{"formula": "Ge2IrSc6", "sg": "P-62m", "xc": "r2SCAN meta-GGA", "bare Drude plasma energy [eV]": 1.87, "lowest principal unscreened plasma frequency [eV]": 1.45, "ħω of the lowest plasmon [eV]": 8.52, "solar absorptance of an opaque sample [%]": 49, "fraction of daylight transmitted by a 10-nm-thick film [%]": 34, "hyperbolic bandwidth [eV]": 0.00}
{"formula": "Au3Pd2Ti", "sg": "P21/m", "xc": "r2SCAN meta-GGA", "bare Drude plasma energy [eV]": 3.02, "lowest principal unscreened plasma frequency [eV]": 2.55, "ħω of the lowest plasmon [eV]": 21.71, "solar absorptance of an opaque sample [%]": 39, "fraction of daylight transmitted by a 10-nm-thick film [%]": 12, "hyperbolic bandwidth [eV]": 0.00}
{"formula": "Ga4Pt5Y2", "sg": "Fmmm", "xc": "r2SCAN meta-GGA", "bare Drude plasma energy [eV]": 4.12, "lowest principal unscreened plasma frequency [eV]": 2.49, "ħω of the lowest plasmon [eV]": 13.70, "−ε′/ε″ (633 nm)": 0.13, "solar absorptance of an opaque sample [%]": 42, "fraction of daylight transmitted by a 10-nm-thick film [%]": 35}
{"formula": "Pd2Cu2Au3", "sg": "C2/m", "xc": "r2SCAN meta-GGA", "bare Drude plasma energy [eV]": 5.92, "lowest principal unscreened plasma frequency [eV]": 5.44, "−ε′/ε″ (633 nm)": 0.53, "solar absorptance of an opaque sample [%]": 33, "fraction of daylight transmitted by a 10-nm-thick film [%]": 30, "hyperbolic bandwidth [eV]": 0.00}